Computed values

HSE06 on r2SCAN geometries gives an O atom (bonded to 2 In and 2 Zn; 3.38 Å from the defect) at interstitial H (charge -1; as a hydroxyl; nearest metals Zn at 2.3 Å, Zn at 2.4 Å, In at 2.8 Å, Zn at 3.0 Å and In at 3.0 Å) in amorphous In-Zn-O with In:Zn = 1:2 (remark: such values missed their lab check; a learned potential made the glass; it may ionize in a larger cell; metals trap two of the electrons, and in HSE06 such forms are almost never as stable as charge +1) a C_Q(¹⁷O) of -0.75 MHz.